First-principles data

Compound; Case; Functional; Remark; Result
vacancy-compensated Ba-doped Pca2₁ ZrO₂, Ba on 3.12% of cation sites and vacancies on 1.56% of O sites; single-domain (001) epitaxial film at 0% in-plane biaxial strain, single Zr₃₁BaO₆₃ SQS, 1 ∥ long axis, 3 ∥ polarization defined relative to the fluorite phase; r2SCAN; not checked against measurements; effective piezoelectric coefficient d33,f of a clamped film along the film normal -4.01 pm/V
vacancy-compensated Gd-doped Pca2₁ HfO₂, Gd on 6.25% of cation sites and vacancies on 1.56% of O sites; single-domain (001) epitaxial film at -1% in-plane biaxial strain, single Hf₃₀Gd₂O₆₃ SQS, 1 ∥ long axis, 3 ∥ polarization defined relative to the fluorite phase; PBEsol; not checked against measurements; effective piezoelectric coefficient d33,f of a clamped film along the film normal -2.80 pm/V
vacancy-compensated Be-doped Pca2₁ ZrO₂, Be on 3.12% of cation sites and vacancies on 1.56% of O sites; single-domain (001) epitaxial film at 0% in-plane biaxial strain, single Zr₃₁BeO₆₃ SQS, 1 ∥ long axis, 3 ∥ polarization defined relative to the fluorite phase; LDA; not checked against measurements; effective piezoelectric coefficient d33,f of a clamped film along the film normal -5.89 pm/V
calcium- and silicon-codoped wurtzite AlN, with 8.33% and 8.33% of cation sites occupied, respectively; (0001) film, equibiaxial strain -2%, one SQS realization (Al₄₀Ca₄Si₄N₄₈), single polarization domain; PBEsol; the same calculation in r2SCAN+rVV10 missed its lab check; effective piezoelectric coefficient d33,f of a clamped film along the film normal 3.36 pm/V
wurtzite ZnO with Mg on 33.3% of the cation sites; (0001) film at +3% biaxial strain, one quasi-random Zn32Mg16O48 cell, single domain; PBEsol; the same calculation in r2SCAN+rVV10 missed its lab check; effective piezoelectric coefficient d33,f of a clamped film along the film normal 17.85 pm/V
polar orthorhombic (Pca21) HfO2 with Y on 6.25% of the cation sites and compensating vacancies on 1.56% of the O sites; (001) film at -2% biaxial strain, one quasi-random Hf30Y2O63 cell, single domain, axis 1 the long one and 3 along the polarization as counted from fluorite; LDA; not checked against measurements; effective piezoelectric coefficient d33,f of a clamped film along the film normal -2.21 pm/V
polar orthorhombic (Pca21) ZrO2 with Al on 6.25% of the cation sites and Ta on 6.25% of the cation sites; (001) film at -2% biaxial strain, one quasi-random Zr28Al2Ta2O64 cell, single domain, axis 1 the long one and 3 along the polarization as counted from fluorite; LDA; "not checked against measurements; functionals disagree widely"; effective piezoelectric coefficient d33,f of a clamped film along the film normal -3.17 pm/V
polar orthorhombic (Pca21) Hf0.5Zr0.5O2 with Lu on 6.25% of the cation sites and compensating vacancies on 1.56% of the O sites; (111) film at 0% biaxial strain, one quasi-random Hf15Zr15Lu2O63 cell, single domain, axis 1 the long one and 3 along the polarization as counted from fluorite; PBEsol; not checked against measurements; effective piezoelectric coefficient d33,f of a clamped film along the film normal -1.61 pm/V
magnesium- and hafnium-codoped wurtzite AlN, with 8.33% and 8.33% of cation sites occupied, respectively; (0001) film, equibiaxial strain -1%, one SQS realization (Al₄₀Mg₄Hf₄N₄₈), single polarization domain; r2SCAN; the same calculation in r2SCAN+rVV10 missed its lab check; effective piezoelectric coefficient d33,f of a clamped film along the film normal 4.91 pm/V
vacancy-compensated Ga-doped Pca2₁ ZrO₂, Ga on 6.25% of cation sites and vacancies on 1.56% of O sites; single-domain (001) epitaxial film at +1% in-plane biaxial strain, single Zr₃₀Ga₂O₆₃ SQS, 1 ∥ long axis, 3 ∥ polarization defined relative to the fluorite phase; r2SCAN; not checked against measurements; effective piezoelectric coefficient d33,f of a clamped film along the film normal -3.94 pm/V
La-substituted wurtzite Al₀.₆₇Sc₀.₃₃N (16.7% cation-site substitution); (0001) film, equibiaxial strain 0%, one SQS realization (Al₂₄Sc₁₆La₈N₄₈), single polarization domain; r2SCAN+rVV10; this method missed its lab check; effective piezoelectric coefficient d33,f of a clamped film along the film normal 10.56 pm/V
Sc-substituted wurtzite AlN (45.8% cation-site substitution); fully relaxed, single Al₂₆Sc₂₂N₄₈ SQS, single domain; HSE06; functionals disagree widely; clamped-film piezoelectric coefficient d33,f along c 23.43 pm/V
In-substituted wurtzite GaN (16.7% cation-site substitution); (0001) film, equibiaxial strain -1%, one SQS realization (Ga₄₀In₈N₄₈), single polarization domain; PBEsol; the same calculation in r2SCAN+rVV10 missed its lab check; effective piezoelectric coefficient d33,f of a clamped film along the film normal 1.98 pm/V
charge-compensated V-doped polar orthorhombic ZrO₂ (Pca2_1) with V on 12.5% and vacancies on 3.12% of the cation sites; σ = 0, Zr₂₇V₄O₆₄ SQS (one configuration), monodomain, direction 1 = longest axis, direction 3 = +P defined from the fluorite structure; PBEsol; not checked against measurements; clamped-film piezoelectric coefficient d33,f along c -4.63 pm/V
wurtzite ZnO with Mg on 50% of the cation sites; (0001) film at -2% biaxial strain, one quasi-random Zn24Mg24O48 cell, single domain; PBEsol; the same calculation in r2SCAN+rVV10 missed its lab check; effective piezoelectric coefficient d33,f of a clamped film along the film normal 5.29 pm/V
wurtzite ZnO with Ca on 25% of the cation sites; (0001) film at -3% biaxial strain, one quasi-random Zn36Ca12O48 cell, single domain; PBEsol; the same calculation in r2SCAN+rVV10 missed its lab check; effective piezoelectric coefficient d33,f of a clamped film along the film normal 5.78 pm/V